Computed values

| compound | symmetry | system | functional | remark | result | experiment |
|---|---|---|---|---|---|---|
| NbW₂ | P2₁/m, #11 | - | PBEsol | - | density of states within about 0.4 eV of the Fermi level 0.455 states/eV per atom; shear modulus (Hill average) 117.8 GPa; Young's modulus (Hill average) 309.0 GPa; Poisson's ratio (Hill average) 0.311; longitudinal speed of sound in a polycrystal 5.229 km/s; transverse speed of sound in a polycrystal 2.737 km/s | - |
| YRh₆Si₄ | P6̄m2, #187 | point defect Pt_{Rh} (4-fold site), 1-in-18 replacement | optB86b-vdW | - | density of states within about 0.4 eV of the Fermi level 0.373 states/eV per atom | - |
| Heusler ScPd2Al | Fm-3m | - | PBEsol | - | density of states within about 0.4 eV of the Fermi level 0.510 states/eV per atom | - |
| Au7Sb3 | C2/m | Bi substituting for Sb (10-fold site), 16.7% Bi | r2SCAN | - | density of states within about 0.4 eV of the Fermi level 0.354 states/eV per atom | - |
| UPS | P4/nmm, #129 | - | LDA | - | density of states within about 0.4 eV of the Fermi level 1.686 states/eV per atom; spin polarisation near the Fermi level 46.45 %; largest spin moment on one atom 1.449 μB | ordered moment 1.6 μB (ZrSiS type, for U) |
| Sc₅Ni₂Sn | Fmmm, #69 | neutral point defect V_{Sc} (3-fold site), periodic cell with 32 atoms | PBEsol | - | density of states within about 0.4 eV of the Fermi level 1.084 states/eV per atom | - |
| Y4P3Se | I4/mmm | neutral P interstitial, 32-atom cell | PBEsol | - | density of states within about 0.4 eV of the Fermi level 0.259 states/eV per atom | - |
| CaRhZn | C2/m | - | r2SCAN | - | density of states within about 0.4 eV of the Fermi level 0.520 states/eV per atom | - |
| Mg₃Rh₃Ge | R3̄m, #166 | neutral point defect V_{Ge}, periodic cell with 28 atoms | HSE06 | - | density of states within about 0.4 eV of the Fermi level 0.222 states/eV per atom | - |
| ZrTi₂PdO | I4/mcm, #140 | - | vdW-DF-cx | - | density of states within about 0.4 eV of the Fermi level 0.810 states/eV per atom | - |
| In₅AlAs₆ | P1̄, #2 | neutral point defect As_{Al}, periodic cell with 48 atoms | r2SCAN | - | density of states within about 0.4 eV of the Fermi level 0.456 states/eV per atom | - |
| Pd3In7 | Im-3m | Cd substituting for In (4-fold site), 1 in 28 | r2SCAN+rVV10 | doubtful | density of states within about 0.4 eV of the Fermi level 0.242 states/eV per atom | - |
| CaLa₃Pt₈ | Cm, #8 | - | r2SCAN+SOC | - | density of states within about 0.4 eV of the Fermi level 0.519 states/eV per atom | - |
| Y₂Co₃Ge | P6₃/mmc, #194 | neutral point defect Co_{Ge}, periodic cell with 36 atoms | r2SCAN+rVV10 | - | density of states within about 0.4 eV of the Fermi level 0.729 states/eV per atom; spin polarisation near the Fermi level -36.32 %; net spin moment of the cell 21.92 μB; largest spin moment on one atom 1.747 μB | - |
| PbTe₃ | P4/nmm, #129 | point defect Bi_{Pb}, 1-in-8 replacement | r2SCAN | - | density of states within about 0.4 eV of the Fermi level 0.425 states/eV per atom | - |
| MnAl | P4/mmm, #123 | point defect Zr_{Mn}, 1-in-16 replacement | r2SCAN | - | density of states within about 0.4 eV of the Fermi level 0.515 states/eV per atom; spin polarisation near the Fermi level -39.97 %; net spin moment of the cell 39.35 μB; largest spin moment on one atom 2.951 μB | - |